Calculated properties

DFT-PBE predicts that MgNi₂In in Fm3̄m (with the lattice vectors of MgAg₂In) has a net spin moment of 0.0 Bohr magnetons per atom. DFT-PBEsol gives a sheet of NiBiSbTe4 a net spin moment of 0.0 Bohr magnetons per atom. DFT-PBEsol gives Heusler MnPd₂Ge (under biaxial strain of +1.5% in the (001) plane) a net spin moment of 1.0 Bohr magnetons per atom. Measurements on unstrained MnPd2Ge (L21, Fm-3m) find a saturation moment per atom of 0.8 μB (spontaneous magnetisation at 4.2 or 5 K). DFT-r2SCAN predicts that La₃V₃Tl₂C₂ in P4̄m2 has a net spin moment of 0.6 Bohr magnetons per atom. DFT-PBE gives Li₈NiSb₃ in P6₃/mcm a net spin moment of 0.0 Bohr magnetons per atom. PBE+D3(BJ) gives VSn₃S₈ in P2/m (+0.75% axial strain in the [100] direction) a net spin moment of 0.1 Bohr magnetons per atom. DFT-PBEsol gives NiZnTi₂O₆ in R3 (-3% axial strain in the [11̄00] direction) a net spin moment of 0.2 Bohr magnetons per atom. DFT-r2SCAN predicts that Ca₂IrCrO₆ in P1̄ has a net spin moment of 0.1 Bohr magnetons per atom. DFT-HSE06 gives SbFeO₃ in R3c (under biaxial strain of +1% in the (0001) plane) a net spin moment of 0.0 Bohr magnetons per atom. DFT-PBE predicts that Cr₃NbN₄ in P4/mmm (with the lattice vectors of Ti₃NbN₄) (remark: doubtful) has a net spin moment of 0.7 Bohr magnetons per atom. WC gives Fe₅Pt₂Ni₃ in P4/mmm (+1% biaxial strain parallel to (001), zero out-of-plane strain) a net spin moment of 1.6 Bohr magnetons per atom. WC gives AuMn in Pm3̄m (remark: not the ground state) a net spin moment of 2.0 Bohr magnetons per atom. DFT-PBE predicts that Mg₂MnB₆ in C2/m has a net spin moment of 0.3 Bohr magnetons per atom. DFT-PBE predicts that CoNiCu2 in P3m1 (-1% biaxial strain in the (0001) plane) has a net spin moment of 0.5 Bohr magnetons per atom. DFT-PBE gives RhCo₆Ni₅ in P3m1 (-0.8% axial strain in the [0001] direction) a net spin moment of 1.2 Bohr magnetons per atom. RPBE predicts that manganese disulphide in Pnnm (under biaxial strain of +4.5% in the (001) plane) has a net spin moment of 0.0 Bohr magnetons per atom.